Computed values

Crystal & Symmetry & System & Method & Remark & Result \\
\hline
HfO$_{2}$/SiO$_{2}$ gate stack on Si$_{0.75}$Ge$_{0.25}$(001) biaxially strained to Si & - & Si atom (bonded to 1 H at 1.49 Å, 2 Si at 2.35 to 2.36 Å and 1 Ge at 2.40 Å; bonded to the added H; 1.5 Å into the Si0.75Ge0.25 from the Si0.75Ge0.25/SiO2 interface at the channel's upper face) at a Si vacancy with added H (charge 0; spin moment 1 μB; 2.7 Å into the Si0.75Ge0.25 from the Si0.75Ge0.25/SiO2 interface at the channel's upper face) in a stack & PBEsol ΔSCF on HSE06 geometries & atoms' shifts narrowly missed their lab check; one small model of the interface; the alloy is an ordered stand-in; the frozen core made Si's shifts 12% too large in test molecules & initial-state part of the Si 2p shift (relative to the mean line inside the Si0.75Ge0.25 without the defect) -0.42 eV; final-state (screening) part of the Si 2p shift (relative to the mean line inside the Si0.75Ge0.25 without the defect) 0.24 eV \\
amorphous indium-zinc oxide (1:1 In:Zn) & - & Zn atom (bonded to 4 O; 3.16 Å from the defect) at interstitial H (charge -1; as H on metal; nearest metals In at 1.8 Å, In at 1.9 Å, Zn at 2.9 Å, Zn at 3.0 Å and Zn at 3.2 Å) & LAK on r2SCAN geometries & such values missed their lab check; a learned potential made the glass; usually not the lowest form at this charge; the sign means little, as η is near 1 & quadrupole coupling C_Q of ⁶⁷Zn 24.6 MHz \\
α-cristobalite SiO$_{2}$(101) with a single-silanol surface concentration of 4.9 × 10¹⁴ cm⁻² & - & reaction Sn-O-H* + SiCl4 → Sn-O-SiCl3* + HCl (next cycle's ligand exchange; following O-H* + SnCl4 → O-SnCl3* + HCl and then O-SnCl3* + H2O → O-SnCl2(OH)* + HCl and then O-SnCl2(OH)* + H2O → O-SnCl(OH)2* + HCl and then O-SnCl(OH)2* + H2O → O-Sn(OH)3* + HCl; the grafted Sn is bonded to one O and one OH of the surface), in-plane supercell area of 1.63 nm² & r2SCAN+rVV10 & the starting surface has a lower form; so low a frequency is only rough & lower bound on the transition state's imaginary frequency 127 cm-1 \\
t-HfO$_{2}$ & - & Ba-on-Hf substitution & DD-RSH-CAM & the carriers may be the host's own & transition level above valence band (0/-2) 2.42 eV; transition level below conduction band (0/-2) 4.92 eV \\
one W adatom on the Cu(111) surface biaxially compressed by 3% & - & - & r2SCAN+rVV10 & this method missed its lab check on metal adatoms & adsorption energy from the free atom (negative if bound) -3.127 eV \\
freestanding 2H-phase WS$_{2}$ monolayer with one W atom replaced by Ti under 2% in-plane biaxial compression & - & - & dielectric-dependent range-separated hybrid r2SCAN & such values missed their lab check & transition level above valence band (0/-1) 1.16 eV; transition level below conduction band (0/-1) 1.96 eV; transition level relative to the vacuum level (0/-1) -5.20 eV; transition level above valence band (-1/-2) 2.16 eV; transition level below conduction band (-1/-2) 0.96 eV; transition level relative to the vacuum level (-1/-2) -4.20 eV \\
single N atom inserted into amorphous W$_{2}$C & - & in one cell, at the highest saddle of the easiest endless path, with nearby atoms W 2.04, W 2.05, W 2.07, W 2.32, W 2.37, W 2.56 Å away, without zero-point energy & PBEsol on rescaled r2SCAN geometries & not checked against measurements; a most stable site has a host atom moved to another place, and a lower one may have been missed; for H in metallic glasses such barriers are mostly above the measured ones; a learned potential made the glass & activation energy of diffusion 2.93 eV \\
clean (111) surface of Cu$_{2}$O & - & C atom (in C6H16NSi; bonded to 3 H and C; one of 4 alike) of reacted SiH3(NiPr2) (split into C6H16NSi (on Cu and O) and H (on Cu)), θ = 0.81 nm⁻² & HSE06 ΔSCF on r2SCAN+rVV10 geometries & its lab check passed, but had no case like this; another termination may be more stable; the surface is metastable, as it has a lower form; includes a rearrangement of the slab; other products may be lower & core-level C 1s binding energy (from the vacuum level of the adsorbate-free surface, calibrated to one measured line) 290.16 eV \\
gas-phase protolysis Ti(CH3)2Cp2 + HI → Ti(CH3)Cp2I + CH4 & - & - & transition-state theory with Eckart tunneling on ωB97M-V//ωB97X-D3(BJ) & this method missed its lab check on rates & log10 of the rate constant in cm³ molecule⁻¹ s⁻¹ (100 °C, high-pressure limit) -16.7; log10 of the rate constant in cm³ molecule⁻¹ s⁻¹ (200 °C, high-pressure limit) -16.2; log10 of the rate constant in cm³ molecule⁻¹ s⁻¹ (300 °C, high-pressure limit) -15.9; log10 of the rate constant in cm³ molecule⁻¹ s⁻¹ (400 °C, high-pressure limit) -15.7 \\
InF$_{3}$(01-12) surface & - & ligand transfer F* + AlH(CH3)2 → H* + AlF(CH3)2, which hands H to a top In atom (originally bonded to 6 F), surface area of 1.17 nm² per cell & ωB97M-V//r2SCAN+rVV10 & r2SCAN+rVV10 missed its lab check on barriers; no saddle was found; the barrier from the intact adsorbed state is unknown & overall barrier (largest rise from any state to a later one, desorption included) 1.92 eV \\
WSi$_{2}$ & I4/mmm & Zr diffusing by the vacancy mechanism, substituting for W, as a complex with a vacant W site & r²SCAN & not checked against measurements; may not be converged with the cell's size & solute-vacancy binding energy (positive if they attract) 0.10 eV \\
gas-phase SiH$_{4}$ activation by IrH(PF$_{3}$)$_{3}$ through oxidative addition to yield IrH$_{2}$(SiH$_{3}$)(PF$_{3}$)$_{3}$ & - & - & ωB97X-D3(BJ) & - & Hirshfeld charge on the Ir in the product -0.19 e \\
amorphous Al$_{2}$O$_{3}$ capacitor with TiN(001) electrodes & - & O atom (bonded to 3 Al at 1.77 to 1.87 Å; 3.3 Å from the defect's centre; 5.4 Å into the amorphous Al2O3 from the electrode's outer plane) at an O vacancy (2.2 Å into the amorphous Al2O3 from the electrode's outer plane) in a stack & r²SCAN & one small model of the interface; the stack has a lower, rebuilt form & Bader charge of O (ground state) -1.71 e; gain of electrons on the atom with a core hole (in the bands within about 1 eV of the Fermi level) 0.01 \\
Mg-doped Σ9 (114)[1-10] symmetric tilt grain boundary in bcc W & - & solute at its minimum-energy site, area per solute 0.85 nm² & r²SCAN & - & shortest Mg-W distance from the solute 2.82 Å; Bader charge of the Mg solute 1.60 e; Voronoi volume of the Mg solute 20.6 Å³ \\
amorphous gallium-zinc oxide (2:1 Ga:Zn) & - & O atom (neighbours Ga at 1.90 Å (which has 4 O), Ga at 1.91 Å (5 O), Ga at 1.94 Å (3 O); 3.02 Å from the defect) at an O vacancy holding one H (charge 0; as H on metal; the missing O was bonded to 2 Ga and 2 Zn; nearest metals Zn at 1.9 Å, Ga at 2.0 Å, Zn at 2.4 Å, Ga at 2.4 Å and Zn at 3.4 Å) & r²SCAN & a learned potential made the glass; it may ionize in a larger cell; this form is never the stable one in HSE06 & net s spin on the atom (in its PAW sphere) 0.011 electrons; net p spin on the atom (in its PAW sphere) 0.039 electrons \\
the reaction SiCl4* → SiCl3* + Cl* on Si-terminated tetragonal MoSi2(112) precovered with 2.4 (CH3)3CN per nm² & - & 1.65 nm² cell & harmonic transition-state theory on optB88-vdW//rev-vdW-DF2 & the same calculation in rev-vdW-DF2 missed its lab check on clean surfaces' barriers; the barrier may be too high, as the path starts above the reactants' lowest state; the surface itself rearranges; the layer rearranges into a higher form than its reference, and a lower one may exist; the barrier may be too low, as DFT didn't follow the whole path; may be too fast, as any rise to the separated fragments isn't counted & log10 of the forward rate constant in s⁻¹ (200 °C) -3.0; log10 of the forward rate constant in s⁻¹ (300 °C) -0.1; log10 of the forward rate constant in s⁻¹ (400 °C) 1.9; log10 of the reaction probability per collision from the gas (300 °C, if the layer doesn't block it) -11.3 \\